DFT results

transition-state theory on optB88-vdW//r2SCAN+rVV10 predicts that the reaction [C4H9O3P]H* + MoO2Cl2 → [C4H9O3P]MoO2Cl* + HCl at a full inhibitor layer of butylphosphonic acid (bound by BuPO3H2 + OH* → PC4H10O3* + H2O; 0.7 per nm²) on SiOCH model surface of methylated a-SiO2 (2.8 Si-CH3/nm², 1.4 OH/nm²) (1.45 nm² cell, gas at 10 Pa) (remark: not checked against measurements; from a constrained structure, not a true saddle; one patch of a glass that a learned potential made; the constraint may raise the top; the slab may have a lower form; with estimated vibrations) has a log10 of the net turnover frequency in s⁻¹ at 250 °C, neglecting competing reactions of 3.1, a log10 of the net turnover frequency in s⁻¹ at 400 °C, neglecting competing reactions of 2.4 and a log10 of the net turnover frequency in s⁻¹ at 550 °C, neglecting competing reactions of 2.0.